First-principles data

compound & space group & system & theory & remark & result & lab value \\
\hline
ZrSiC2 & P3m1 & - & TASK & doubtful & harmonic mean of the directional hole effective masses 0.320 m_e & - \\
CsRb3TeHI & Imm2 & [100]–[010] shear strain: +1.5% & r²SCAN & - & theoretical bandgap energy 2.54 eV & - \\
AlN & - & - & r²SCAN & - & elastic modulus C44 124.3 GPa; isotropic Poisson ratio (VRH) 0.239; longitudinal sound speed in the polycrystalline material 10.92 km/s; transverse wave speed cT in a polycrystalline solid 6.393 km/s; elastic-constant Debye temperature TD 967.3 K & C44 = 120 GPa (wurtzite, 300 K), Poisson's ratio = 0.25 (ceramic, 298 K), longitudinal speed of sound = 10.4 km/s, transverse speed of sound = 6333 m/s (wurtzite), Debye temperature = 1150 K (298 K) \\
InGaAlBP4 & I-4 & - & PET-MAD-S 1.6 (machine-learned potential) & - & mixing energy relative to Ga2AlBP4 and In2AlBP4 in the I-42m structure 6.507 meV atom⁻¹ & - \\
Ta2Ge & I4/mmm & - & r²SCAN & - & ρ(300 K) 18.4 μΩ cm & Ta2Ge (phase not stated): resistivity = 330 μΩ cm (298 K) \\
TiOs2Ge & Fm-3m & - & HSE06 & doubtful & theoretical bandgap energy 0.62 eV & - \\
Ca2SrCl6 & P-62m & - & HSE06 & - & lowest zone-center optical phonon frequency (negative if imaginary) -85.46 cm-1 & - \\
Al6SbAs5 & Cm & - & PBEsol & - & highest zone-center phonon frequency of the computed cell 388.8 cm-1 & - \\
NaGeO6I & P312 & -1% isotropic strain within the (0001) plane & PBEsol & without LO-TO splitting & highest Γ-point phonon frequency 699 cm-1 & - \\
Mg2NiPd & Fm-3m & - & HSE06 & - & density of electronic states g(E) within roughly 0.2 eV on either side of the Fermi level 0.403 states/eV per atom; average vF 8.442 10⁵ m/s & - \\
ordered MgAl1.5In1.5 & C222 & - & r²SCAN+rVV10+SOC & - & atomic volume 20.5 A^3/atom & - \\
Hg2Zn3S2Te3 & R3m & - & PET-MAD-S 1.6 (machine-learned potential) & - & bulk modulus K 49 GPa & - \\
CaCuSb & P6_3/mmc & - & PET-OMat-S (machine-learned potential) & - & lowest zone-center optical phonon frequency (negative if imaginary) 28.92 cm-1 & - \\
HfPt4S10 & C2/m & in the HfSn4S10 lattice & rVV10 & - & lowest zone-center optical phonon frequency (negative if imaginary) 10.13 cm-1 & - \\
Pb6ZnSTe6 & R3m & - & r²SCAN & doubtful: the cells may differ in a second way, such as a distortion that only some of them made, so their differences needn't come from the stated change & atomic volume 32.4 A^3/atom & - \\
In4AlP4Sb & Imm2 & +1.5% uniaxial strain along [010], other dimensions held & GFN1-xTB (tight binding) & - & total energy per atom referenced to zero strain 1.763 meV atom⁻¹; stress along the uniaxial loading direction (positive for tension) 1.433 GPa & - \\